First-principles data

[PBEsol] rock-salt vanadium nitride [No. 225]: ρ_calc = 6.370 g/cm³, mean NN distance = 2.038 Å, a = 4.076 Å, average V-site bond length (6 nearest neighbors) = 2.038 Å [lab value: density 6.11 g/cm³ (cubic), a = 4.136 Å (fcc metal lattice, 298 K)]
[r²SCAN] monoclinic KAuCdS2 [No. 13]: ρ_calc = 5.229 g/cm³, mean NN distance = 2.556 Å, a = 7.001 Å, lattice constant b = 5.407 Å, c-axis length = 7.153 Å, β angle of the conventional unit cell = 104.6 degrees
[r²SCAN] cubic cobalt distannide (CoSn2) [No. 225], -0.5% (001) biaxial strain: ρ_calc = 8.555 g/cm³, mean NN distance = 2.653 Å, shortest Sn–X distance (X in the first shell) = 2.653 Å, d_max from Sn to its first coordination shell = 2.653 Å, (001) out-of-plane strain = 0.380 %
[HSE06] cubic manganese telluride (MnTe) [No. 216] (remark: not the ground state): ρ_calc = 4.584 g/cm³, mean NN distance = 2.780 Å, a = 6.419 Å, average Mn-site bond length (4 nearest neighbors) = 2.780 Å [lab value: a = 6.338 Å (α, zinc blende, 298 K); MnTe (hexagonal, P63/mmc): density 6 g/cm³ (298 K)]
[PBEsol] tetragonal Hf5Ni3 [No. 123]: ρ_calc = 13.07 g/cm³, mean NN distance = 2.728 Å, a = 3.143 Å, c-axis length = 13.74 Å, mean radius of the first coordination shell around the hafnium site = 2.981 Å
[r²SCAN] Ta2MoCr [Fm-3m]: ρ_calc = 13.46 g/cm³, mean NN distance = 2.734 Å, a = 6.313 Å, average Ta-site bond length (8 nearest neighbors) = 2.734 Å
[rVV10] monoclinic CuAgS [No. 12]: ρ_calc = 6.538 g/cm³, mean NN distance = 2.443 Å, Ag–neighbour distance averaged over the 6 closest atoms = 2.758 Å [lab value: CuAgS (stromeyerite, Cmcm): density 6.26 g/cm³]
[r²SCAN] rhombohedral Na2Li2BaP2 [No. 166]: ρ_calc = 2.748 g/cm³, mean NN distance = 2.815 Å, a = 4.527 Å, c-axis length = 26.47 Å, average Ba-site bond length (14 nearest neighbors) = 3.470 Å
[r²SCAN] TiIrSi [Pnma]: ρ_calc = 10.23 g/cm³, mean NN distance = 2.483 Å, a = 6.263 Å, lattice constant b = 3.855 Å, c-axis length = 7.208 Å, average Ir-site bond length (12 nearest neighbors) = 2.731 Å
[PBEsol] trigonal magnesium telluromolybdate (MgMoTeO6) [No. 149]: ρ_calc = 5.351 g/cm³, mean NN distance = 1.981 Å, a = 5.271 Å, c-axis length = 4.434 Å, average Mo-site bond length (6 nearest neighbors) = 1.937 Å
[r²SCAN] tetragonal BeZnTe2 [No. 115]: ρ_calc = 5.357 g/cm³, mean NN distance = 2.518 Å, Zn–neighbour distance averaged over the 4 closest atoms = 2.622 Å, Be–neighbour distance averaged over the 4 closest atoms = 2.483 Å
[r²SCAN] CaZn2Ge2 [C2/m]: ρ_calc = 5.491 g/cm³, mean NN distance = 2.633 Å, a = 6.069 Å, lattice constant b = 6.049 Å, c-axis length = 5.979 Å, β angle of the conventional unit cell = 119.4 degrees